Calculated properties

r²SCAN+U predicts that MoCs3F6 (space group I4/mmm) has an energy above the ground-state hull of 50 meV per atom and a volumetric mass density of 4.35 g/cm³.

r2SCAN predicts that Ga2RuNiCa (space group I-4m2) has a mean atoms-in-molecules (AIM) charge on Ca of 1.43 e, a mean atoms-in-molecules (AIM) charge on Ni of -0.39 e, a mean atoms-in-molecules (AIM) charge on Ru of -0.76 e and a mean atoms-in-molecules (AIM) charge on Ga of -0.14 e.

HSE06 predicts that YbRbFr2Cl6 (space group Fm-3m) has a theoretical smallest direct gap of 3.92 eV.

r2SCAN gives Ir4Sr3Si4 (space group I-43m) a reflectivity at 450 nm of 32 %, a reflectivity at 550 nm of 37 %, a reflectivity at 633 nm of 39 % and a reflectivity at 650 nm of 39 %.

r2SCAN predicts that CaY4Rh5 (space group P4/mmm) has an atomic volume of 19.9 Å3/atom.

r2SCAN predicts that FePd3Cu2 (space group Cmmm) has an occupation n_3d per Fe atom of 6.4, an occupied Fe 3d band centre relative to E_F of -3.98 eV, an occupation n_4d per Pd atom of 9.4, an occupied Pd 4d band centre relative to E_F of -3.21 eV, an occupation n_3d per Cu atom of 9.8 and an occupied Cu 3d band centre relative to E_F of -2.27 eV.

r2SCAN predicts that Rh4YLa6 (space group P1) has a minimum La–Rh interatomic distance of 2.67 angstrom and a minimum Y–Rh interatomic distance of 2.73 angstrom.

r²SCAN+U+rVV10 gives SnMnLi2Br6 (space group R3) a m_e* of 2.90 m_e.

HSE06 gives FeTi3Sb2P6O24 (space group R3) a theoretical smallest direct gap of 1.84 eV and a theoretical band gap including spin-orbit coupling of 1.83 eV.

r2SCAN predicts that TbNi4As2 (space group P42/mnm) has an atomic volume of 13.9 Å3/atom.

HSE06 gives Cs2RbSb2Br9 (space group P-3m1) a theoretical electronic band gap of 2.38 eV.

r²SCAN+rVV10 predicts that Ti3US8 (space group C2/m) has a heat of formation of -1.51 eV per atom.

HSE06 predicts that V4Cu3S8 (space group Cm) has a m_e* of 4.40 m_e.

r2SCAN gives Ta5GaGe2 (space group I4/mcm) an avg. Bader vol. (Ta) of 15.9 Å^3, an avg. Bader vol. (Ga) of 15.7 Å^3 and an avg. Bader vol. (Ge) of 18.4 Å^3.

r2SCAN predicts that HoP5O14 (space group C2/c) has an effective hole mass along the ab-plane normal of 4.0 m_e, a hole effective mass along [100] of 11 m_e and a b-axis hole effective mass of 17 m_e.

r²SCAN+rVV10 gives PaLaBa2S6 (space group P21/c) an occupation n_5p per Ba atom of 6.0, a VBM-referenced center of mass of the occupied Ba 5p partial DOS of -11.74 eV, an occupation n_5d per La atom of 1.8, an occupation n_4f per La atom of 0.2, a VBM-referenced center of mass of the occupied La 4f partial DOS of -0.87 eV and an occupation n_6d per Pa atom of 2.8.